At the r2SCAN+rVV10 level, a surface Ir atom (bonded to 9 Ir, and to Cl of the adsorbate; 1.2 Å below the adsorbate-free surface's top heavy atom) beside intact adsorbed Cl2 on Ir(111)-(2×2) with 0.25 ML of O in fcc sites (adsorbed at an areal density of 0.98/nm²) (remark: at best metastable, as a reacted form is lower) shows a smallest bond length d(Ir–Ir) of 2.72 Å, a max. Ir-Ir bond distance of 2.74 Å and a surface–adsorbate Ir–Cl bond length of 2.29 Å.
According to PBE0-D3(BJ), gaseous MnCp(vtms)(CO)2 (vtms: vinyltrimethylsilane) has a magnitude of the dipole moment of 2.74 D, a HOMO level of -6.45 eV, a computed HOMO–LUMO gap of 6.06 eV, an E_ZPE of 681.3 kJ/mol, a standard molar entropy S°_m(298 K) of 587 J/(mol K) and a strongest infrared absorption peak, harmonic wavenumber of 2032 cm-1.
According to HSE06 on r2SCAN geometries, an O atom (bonded to 2 In and 2 Ga; 2.80 Å from the defect) at an O vacancy holding one H (charge +1; as H on metal; the missing O was bonded to 3 In and 1 Ga; nearest metals Ga at 1.9 Å, In at 2.2 Å, In at 2.4 Å, In at 2.6 Å and Zn at 3.3 Å) in InGaZnO4 (amorphous, low density, 5.53 g/cm³) (remark: such values missed their lab check; a learned potential made the glass; includes a lasting rearrangement of the glass) has a ¹⁷O quadrupole coupling constant (C_Q) of 3.47 MHz.
According to r2SCAN+rVV10//rev-vdW-DF2, N2H4(a) → NH2NH(a) + H(a) on the Mo(110) surface with a preadsorbed oxygen density of 10.7 atoms/nm² (lateral cell area: 1.12 nm²) (remark: the same calculation in rev-vdW-DF2 missed its lab check on clean surfaces' barriers; the layer rearranges into a lower form than its reference; the layer has a lower arrangement that the search missed; the barrier may be too high, as the path starts above the reactants' lowest state) has a transition-state energy relative to the separately adsorbed products of 1.89 eV.
At the r2SCAN+rVV10 level, a top Al atom (originally bonded to 3 O and 3 F) carrying 3 Me2amd (the surface has 3 F fewer; Me2amd = N,N'-dimethylacetamidinate) on α-Al2O3(0001) slab with a fluorinated surface holding 15.3 F per nm² (A = 1.37 nm² per surface cell) (remark: a state may be metastable) shows a Bader charge of the Al atom of 2.55 e, a Σq_Bader over the ligands of -2.48 e, an Al atom outward displacement of 4.70 Å and a number of surface bonds retained by the Al atom of 0.0.
According to one-shot HSE06 on r2SCAN+rVV10 orbitals and geometries, an unsupported (110) nanosheet comprising 6 cationic layers of t-Hf0.5Zr0.5O2 (P42/nmc) (indexed on a 3.6 × 3.6 × 5.2 Å cell, Hf and Zr in alternate planes, at +3% biaxial strain, bare, held to its symmetry) (remark: not checked against measurements) has an E_rel of the parent bulk at equal strain (ref. unstrained bulk m-phase, P21/c) of 198.5 meV per cation.
At the harmonic transition-state theory on rev-vdW-DF2 level, the reaction Ti(HF)(NH)F3* → Ti(NH)F3* + HF* on N/Ti-terminated TiN(100) (remark: this method missed its lab check on barriers; freeing the products takes more than this barrier; a reactant or product has no intact minimum) shows a log10 of the forward rate coefficient in s⁻¹ at 200 °C of 10.1, a log10 of the forward rate coefficient in s⁻¹ at 300 °C of 10.6 and a log10 of the forward rate coefficient in s⁻¹ at 400 °C of 11.0.
At the BEEF-vdW on rescaled rev-vdW-DF2 geometries level, O in place of one Si atom in the top plane of the Si/Ti-terminated C54-TiSi2(131) surface (indexed with a < b < c, O off-site after relaxation) (remark: the same calculation in rev-vdW-DF2 missed its lab check on pure metals) shows a substitution energy of O for Si (O referenced to gas-phase H2O minus H2, Si to solid Si) of -1.32 eV and an energy change on moving the impurity to this site from an equivalent site 4.6 Å below the surface of -3.30 eV.
At the optB88-vdW//rev-vdW-DF2 level, the reaction Ir(acac)* → Ir(CH3C(O)CHC(CH2)O)* + H* on Al/Ir-terminated IrAl(110) (acac: acetylacetonate) (remark: this method puts whole depositions too far uphill) shows a reaction energy at infinite separation of the adsorbed species of -0.40 eV.
At the RPBE level, W self-diffusion along the Σ7 (321)[-111] symmetric tilt grain boundary in bcc W (remark: the same calculation in r2SCAN missed its lab check) shows an activation energy for diffusion along [-111] (including any defect formation energy) of 2.84 eV, an activation energy for diffusion along [1-45] (including any defect formation energy) of 3.67 eV and an activation energy in the easiest direction minus the bulk value of -2.04 eV.
At the r2SCAN on r2SCAN+rVV10 geometries level, one Ne atom in a-SiCN:H with 39 at.% H (modeled as Si36N22C28H54) (most stable site in a single supercell, center 2.33 Å from the nearest unperturbed host atom, shortest guest–host distance d(Ne–H) = 2.34 Å) (remark: not checked against measurements; the glass is a bond-switching model) shows an energy of solution from the gas phase (negative if energetically favourable) of -0.04 eV.
At the HSE06 level, oxygen vacancy near the a-Al2O3/a-InGaZnO4 interface (6.6 Å into the amorphous InGaZnO4 from interface 2, total charge +1, reaction: H in the O vacancy → the vacancy + H on a nearby anion) (remark: one path at one site in one model; not checked against measurements) shows a forward barrier height of 1.60 eV, a back-reaction barrier, Eb,rev of 1.47 eV and an energy of the final state relative to the initial state of 0.13 eV.
At the ωB97M-V//ωB97X-D3(BJ) level, gaseous BO2⁺ (triplet, cation of: boron dioxide) (remark: the singlet is spin-contaminated, so the true gap is probably about twice this) shows a singlet–triplet electronic energy gap (ES − ET) of 0.20 eV.
According to PBEsol ΔSCF on r2SCAN+rVV10 geometries, a Hf atom (in C9H17HfN2; bonded to 2 N and 5 C, and to 3 O of the surface) of the adsorbed product of the step HfCp(NMe2)3 → Hf(C5H5)(NMe2)2* + NMe2* on bare monoclinic-phase HfO2 (-111) substrate (adsorbed at an areal density of 0.76/nm²) (remark: its lab check passed, but had no case like this; the product may have lower forms; less sure for a transition metal in a compound) has a Hf 4f7/2 core-level shift with respect to the substrate line of 0.12 eV.
At the r2SCAN ΔSCF on r2SCAN+rVV10 geometries level, a C atom (bonded to H, 2 C and Hf; one of 5 alike) of intact adsorbed HfCp(NMe2)3 on clean Si(100)-p(2×2) surface with asymmetric dimers (adsorbed at an areal density of 0.85/nm²) (remark: not checked against measurements; partly dissociated, with a bond stretched by over 18%) shows an initial-state part of the C 1s shift (relative to C bonded to H, 2 C and Hf in gaseous HfCp(NMe2)3) of 1.81 eV.
At the PBEsol level, Re3B in Cmcm (remark: not checked against measurements; the lattice has imaginary phonons at 295 K in one or more functionals) shows a ballistic conductance per unit area across the (111) plane of 0.921 ×10¹⁵ S/m² and an average Sharvin conductance per unit area over all plane orientations of 0.815 ×10¹⁵ S/m².
According to PBE0-D3(BJ)//ωB97X-D3(BJ), the dissociation of gaseous ReO3(NH2) into ReO3 and NH2 (remark: not checked against measurements) has a D_0 of 4.01 eV.
At the r2SCAN+rVV10//rev-vdW-DF2 level, CH2NH2* decomposition to CH2* + NH2* on an Si-terminated IrSi(011) slab with axes labelled so that b < a < c (remark: the same calculation in rev-vdW-DF2 missed its lab check) shows an ETS − EIS, with the adsorbed reactant as initial state of 0.76 eV.
According to RPBE//rev-vdW-DF2, SiH2F(ads) → SiHF(ads) + H(ads) on the Ru(0001) surface (remark: not checked against measurements; a bond is so stretched that an adsorbate may be little more than its pieces) has a reaction energy at infinite separation of the adsorbed species of -0.16 eV.
According to PBEsol, interstitial O in wurtzite GaN in P63mc (charge +1, 1 unpaired electron) (remark: from a small supercell, whose images affect the defect strongly) has an O self-force constant along the softest principal axis of 2.6 eV/Å², an O self-force constant in the principal direction of intermediate stiffness of 15.5 eV/Å² and an on-site spring constant k_max of oxygen in the direction of greatest stiffness of 40.0 eV/Å².
At the DLPNO-CCSD(T)/CBS//B3LYP-D4 plus ωB97M-V/SMD solvation level, HF + SiF(CH2SiH3)3 → SiH3(CH3) + SiF2(CH2SiH3)2 (in water) (1 mol dm⁻³ in pure water, undissociated forms, no explicit solvent) (remark: checked against only a few measurements; the continuum hydrates HF too weakly) shows a Gibbs free energy of reaction at 25 °C of -130.5 kJ/mol.
According to HSE06, Mg/Ta co-substituted wurtzite GaN with cation-site fractions of 8.33% Mg and 4.17% Ta (zero pressure, one Ga42Mg4Ta2N48 SQS) (remark: this method missed its lab check) has a computed VBM–CBM gap (counting any defect levels) of 3.14 eV.
According to PBEsol on rescaled r2SCAN geometries, a pair of substitutional fluorine (replacing copper) and interstitial oxygen atoms in Cu in Fm-3m (supercell, N_sites = 108) (remark: not checked against measurements; the interaction reaches far, so further shells and periodic images may matter; only an order of magnitude, with no vibrational entropy) has a log10 of the equilibrium association constant K = [XY]/([X][Y]) in dilute solution at 100 °C (pair and free-solute concentrations per host atom) of 9.4 and a log10 of the equilibrium association constant K = [XY]/([X][Y]) in dilute solution at 400 °C (pair and free-solute concentrations per host atom) of 4.9.
At the scalar-relativistic r2SCAN level, an isolated pair of neutral B and Ba atoms (lowest electronic state found, the interaction energy over the bare nuclei's repulsion) (remark: not checked against measurements) shows a Coulomb screening factor for atoms 1.6 Å apart of 0.00158, a Coulomb screening factor for atoms 1.8 Å apart of 0.000337, a Coulomb screening factor for atoms 2 Å apart of -0.000416 and a Coulomb screening factor for atoms 2.2 Å apart of -0.000985.